PbSiO4 in I41md, No. 109 | DFT (PBEsol) (remark: doubtful: the cell and its end members may not have kept one structure) | mixing energy relative to PbO2 and SiO2 in the P42/mnm structure 196.3 meV per atom